Computed values

Sn₃Tl₄Se₅ (space group P3̄m1, no. 164) by r²SCAN+rVV10 => magnetization M 0.00 μB per atom
HgBaTeS (space group Cmc2₁, no. 36) by vdW-DF-cx => magnetization M 0.00 μB per atom
SbClF₂ (space group Cm, no. 8) by HSE06+D3 => magnetization M 0.00 μB per atom
In₂(C₂O₄)(SeO₃)₂·4H₂O (space group P1̄, no. 2) by r²SCAN+rVV10 => magnetization M 0.00 μB per atom
Sn₂KCsP₂ (space group P6₃/mmc, no. 194) by rev-vdW-DF2 => magnetization M 0.00 μB per atom
ReHf (space group Pm3̄m, no. 221) by DFT-PBEsol => magnetization M 0.00 μB per atom
KHSe (space group R3m, no. 160) by r²SCAN+rVV10 => magnetization M 0.00 μB per atom
BeLiSb (space group F4̄3m, no. 216) by DFT-PBEsol => magnetization M 0.00 μB per atom